Q: What does r²SCAN give for the Ni-rich antiphase boundary on (1 1 1) with displacement vector 1/2[1 0 0] in fluorite NiSi2 (remark: not checked against measurements)?
A: The γ$_{APB}$, Δμ_Si = 0 relative to elemental Si is 1.520 J m⁻².

Q: What does RPBE give for the Al-rich antiphase boundary on (1 1 1) with displacement vector 1/2[1 -1 1] in CsCl-type ScAl (remark: not checked against measurements)?
A: The γ$_{APB}$, Δμ_Al = 0 relative to elemental Al is 0.404 J m⁻².

Q: What does RPBE give for the (1 2 1) APB with antiphase vector 1/2[1 -1 1] in NiAl (CsCl prototype) (remark: not checked against measurements)?
A: The anti-phase boundary energy is 0.716 J m⁻².

Q: What does GGA-PBEsol give for the antiphase boundary on (1 1 0) with displacement vector 1/2[1 -1 0] in L12 Al3Li (remark: not checked against measurements)?
A: The anti-phase boundary energy is 0.129 J m⁻².

Q: What does r²SCAN give for the (3 1 0) APB with antiphase vector 1/2[1 -1 1] in IrAl (CsCl prototype) (remark: not checked against measurements)?
A: The anti-phase boundary energy is 2.119 J m⁻².